Computed values

ScAgZn4 (P6/mmm, hexagonal) | r²SCAN | first-neighbor distance r(Zn–Zn) 2.50 Å | nearest-neighbour Ag–Zn distance 2.89 Å | nearest-neighbour Sc–Zn distance 2.93 Å
Sr3MgI6Br2 (C2/m, monoclinic) | r2SCAN+rVV10 | nearest-neighbour Mg–I distance 2.93 Å | nearest-neighbour Sr–Br distance 3.05 Å
VCrP (Ima2) | r²SCAN | nearest-neighbour Cr–P distance 2.26 Å | nearest-neighbour V–P distance 2.42 Å
SrPd4Sn6 (I-42m, tetragonal) | r²SCAN | nearest-neighbour Pd–Sn distance 2.60 Å | nearest-neighbour Sr–Pd distance 3.45 Å
SrMgPt (P4/nmm, tetragonal) | r²SCAN | nearest-neighbour Mg–Pt distance 2.73 Å | nearest-neighbour Sr–Pt distance 3.26 Å
Cd7P10 (Fdd2, orthorhombic) | r²SCAN | first-neighbor distance r(P–P) 2.15 Å | nearest-neighbour Cd–P distance 2.53 Å
C18H28Br2O2 (P-1) | r2SCAN+rVV10 | nearest-neighbour C–H distance 1.08 Å | nearest-neighbour C–O distance 1.35 Å | first-neighbor distance r(C–C) 1.39 Å | nearest-neighbour C–Br distance 1.89 Å
TlUWO6 (Imma, orthorhombic) | r2SCAN+U | nearest-neighbour W–O distance 1.91 Å | nearest-neighbour U–O distance 2.14 Å | nearest-neighbour Tl–O distance 2.68 Å
Rb2K3BaBr6 (C2/m) | r2SCAN+rVV10 | nearest-neighbour K–Br distance 3.26 Å | nearest-neighbour Ba–Br distance 3.29 Å | nearest-neighbour Rb–Br distance 3.40 Å
Sc3RhGaAl2Si2 (Amm2, orthorhombic) | r²SCAN | nearest-neighbour Ga–Si distance 2.54 Å | nearest-neighbour Al–Si distance 2.55 Å | nearest-neighbour Rh–Al distance 2.55 Å | nearest-neighbour Sc–Rh distance 2.74 Å
MgAgGa2 (C2/c, monoclinic) | r²SCAN | first-neighbor distance r(Ga–Ga) 2.56 Å | nearest-neighbour Ag–Ga distance 2.68 Å | nearest-neighbour Mg–Ag distance 2.86 Å
V12PdGe3 (Pmmm, orthorhombic) | r²SCAN | first-neighbor distance r(V–V) 2.28 Å | nearest-neighbour V–Ge distance 2.63 Å | nearest-neighbour V–Pd distance 2.64 Å
Cs2K2IrO6 (C2/m, monoclinic) | r²SCAN | nearest-neighbour Ir–O distance 1.87 Å | nearest-neighbour K–O distance 2.67 Å | nearest-neighbour Cs–O distance 2.87 Å
Co5Al4Si (P4/mmm) | r²SCAN | nearest-neighbour Co–Si distance 2.37 Å | nearest-neighbour Co–Al distance 2.44 Å
CeAl4 (I4/mmm, tetragonal) | r²SCAN | first-neighbor distance r(Al–Al) 2.53 Å | nearest-neighbour Ce–Al distance 3.29 Å
V3Pd12Al (P4/mmm, tetragonal) | r²SCAN | nearest-neighbour V–Pd distance 2.72 Å | nearest-neighbour Pd–Al distance 2.74 Å
La3Pd7Ge2 (I4/mmm, tetragonal) | r²SCAN | nearest-neighbour Pd–Ge distance 2.48 Å | nearest-neighbour La–Pd distance 2.95 Å
Sr3CdPdO6 (R-3c) | r²SCAN | nearest-neighbour Pd–O distance 2.03 Å | nearest-neighbour Cd–O distance 2.34 Å | nearest-neighbour Sr–O distance 2.54 Å
KTlRhF6 (P312, trigonal) | r²SCAN | nearest-neighbour Rh–F distance 1.94 Å | nearest-neighbour Tl–F distance 2.56 Å | nearest-neighbour K–F distance 2.69 Å
CeFe2GeN (Cmcm, orthorhombic) | r²SCAN | nearest-neighbour Fe–N distance 1.88 Å | nearest-neighbour Fe–Ge distance 2.46 Å | nearest-neighbour Ce–N distance 2.63 Å
KCuGa2Cl8 (P-3, trigonal) | r2SCAN+rVV10 | nearest-neighbour Ga–Cl distance 2.18 Å | nearest-neighbour Cu–Cl distance 2.50 Å | nearest-neighbour K–Cl distance 3.52 Å
C14H14CuN8O12 (P-1, triclinic) | r2SCAN+rVV10 | nearest-neighbour O–H distance 0.98 Å | nearest-neighbour N–H distance 1.04 Å | nearest-neighbour C–H distance 1.08 Å | nearest-neighbour O–N distance 1.23 Å | nearest-neighbour C–N distance 1.32 Å | nearest-neighbour Cu–N distance 1.98 Å
CH6F6N3P (R-3m) | r2SCAN+rVV10 | nearest-neighbour H–N distance 1.01 Å | nearest-neighbour C–N distance 1.33 Å | nearest-neighbour P–F distance 1.62 Å
Fe3Rh12Ga (P4/mmm, tetragonal) | r²SCAN | nearest-neighbour Fe–Rh distance 2.63 Å | first-neighbor distance r(Rh–Rh) 2.66 Å | nearest-neighbour Rh–Ga distance 2.68 Å